We ran transition-state theory on optB88-vdW//r²SCAN+rVV10 on tetrakis(dimethylamido)hafnium adsorbed on a full inhibitor layer of acetic acid (bound by AcOH + NH2* → C2H3O2* + NH3; 4.3 per nm²) on amorphous Si3N4 with 4.3 NH2 and 4.3 NH per nm² (1.16 nm² cell) (remark: not checked against measurements; one patch of a glass that a learned potential made; the slab has a lower form; with estimated vibrations) and found that its Arrhenius activation energy for molecular desorption (250 °C) is 0.98 eV, its log10 of the first-order rate constant for molecular desorption in s⁻¹ at 150 °C is 7.4, its log10 of the first-order rate constant for molecular desorption in s⁻¹ at 250 °C is 9.6 and its log10 of the first-order rate constant for molecular desorption in s⁻¹ at 350 °C is 11.2.
When phenylphosphonic acid adsorbed on methylated amorphous SiO2 (a model of SiOCH), with 2.8 Si-CH3 and 1.4 OH per nm² (1.45 nm² cell) is calculated with transition-state theory on HSE06-D3(BJ)//r²SCAN+rVV10 (remark: not checked against measurements; one patch of a glass that a learned potential made; the slab may have a lower form), the Arrhenius activation energy for molecular desorption (250 °C) is 1.46 eV, the log10 of the first-order rate constant for molecular desorption in s⁻¹ at 150 °C is 1.9, the log10 of the first-order rate constant for molecular desorption in s⁻¹ at 250 °C is 5.2, the log10 of the first-order rate constant for molecular desorption in s⁻¹ at 350 °C is 7.4 and the log10 of the first-order rate constant for molecular desorption in s⁻¹ at 450 °C is 9.0.